PBE run on CSi3 (space group P3m1), (11-20) surface, 8.4 Å film finished: ionization potential = 4.52 eV
PBE+rVV10L run on HfSnO4 (space group P2/c), (001) surface, 5.3 Å film finished: computed band gap = 1.98 eV
PET-OMat-S (machine-learned potential) run on Yb4SeS3 (space group Pm-3m, no. 221) finished: bulk modulus = 86 GPa
rVV10 run on Ge4SnSiN8 (space group R3m, no. 160) finished: mean electron mass = 0.18 electron masses
PBE run on MnCrSe2 (space group P-3m1, no. 164) (remark: not the ground state; without LO-TO splitting) finished: top optical phonon = 227 cm⁻¹
PBEsol run on Ga2Ni2S4BrCl3, two-dimensional structure finished: density of states within about 0.4 eV of the Fermi level = 0.393 states/eV per atom, largest spin moment on one atom = 0.034 μB, energy of mixing from NiGaS2Br2 and NiGaS2Cl2 as such sheets = -4.846 meV/atom
revPBE run on Hf2GeSiO8 (space group I-4, no. 82), neutral antisite Si on the Hf sublattice (SiHf) (site 2 of 2), 24-atom cell, from the pure elements (remark: doubtful: it includes the strain energy of another functional's geometry) finished: defect formation energy = 6.67 eV
SCAN run on IrCu6Al (space group R-3m), Cd substituting for Al, 1 in 4 finished: density of states within about 0.4 eV of the Fermi level = 0.470 states/eV per atom
Stillinger-Weber (force field) run on Hg5STe4 (space group Imm2, no. 44) finished: volume = 31.7 Å³ per atom
SevenNet-l3i5+D3(BJ) (machine-learned potential) run on RbK2B2Ta3O12 (space group Amm2, no. 38) finished: energy of formation = -2.68 eV per atom
PBE+D3(BJ) run on CuSnO2 (space group P4mm) finished: density of states within about 0.2 eV of the Fermi level = 0.461 states/eV per atom, mean Fermi velocity = 3.223 10⁵ m/s
PBE+D3(BJ) run on Ca4P2O (space group I4/mmm), (100) surface, 4.5 Å film finished: electron affinity = 1.80 eV
PBE run on Sn2STe (space group R-3m) finished: energy of formation = -0.33 eV per atom
Tersoff (force field) run on zinc-blende GaN (space group F-43m), (110) surface, 8.1 Å film finished: surface energy = 2.06 J/m²
HSE06@PBE run on (111)-oriented Li2O surface (space group Fm-3m, no. 225), 15.9 Å film finished: ionization potential = 5.21 eV
PBE run on Al4P3As (space group R3m, no. 160) finished: lattice constant a = 3.932 Å, lattice constant c = 38.54 Å
PBEsol run on Sn2GeC (space group P-4m2) finished: density = 6.196 g/cm³, mean distance to the nearest neighbour = 2.348 Å, mean distance from C to its 4 nearest neighbours = 2.276 Å, mean distance from Ge to its 4 nearest neighbours = 2.563 Å
revTPSS run on wurtzite InSb (space group P63mc), (11-20) surface, 4.6 Å film finished: electron affinity = 3.60 eV [lab value: InSb (cubic, F-43m): electron affinity = 4.59 eV]
LDA run on FeIBr, two-dimensional structure finished: density of states within about 0.4 eV of the Fermi level = 1.140 states/eV per atom, spin polarisation near the Fermi level = -77.10 %, largest spin moment on one atom = 3.356 μB
rSCAN run on (10-10)-oriented SnNaSb surface (space group P6_3mc, no. 186), 3.7 Å film finished: electron affinity = 4.11 eV
rSCAN run on TaTiSi4 (space group F222, no. 22) (remark: doubtful: it includes the strain energy of another functional's geometry) finished: energy of formation = -0.49 eV per atom
PBEsol run on In4Sb3As (space group P3m1, no. 156), Al replacing In (AlIn) (site 4 of 4), 1 in 16 finished: substitution energy = -0.17 eV
MACE-MPA-0 (machine-learned potential) run on Ga2InAl3N6 (space group P1, no. 1) finished: energy of mixing from AlGaN2 and AlInN2 in the Cm structure = 7.638 meV/atom
PBE+D3(BJ) run on (11-20)-oriented AlIn4P2As3 surface (space group R3m, no. 160), 4.2 Å film finished: ionization potential = 5.24 eV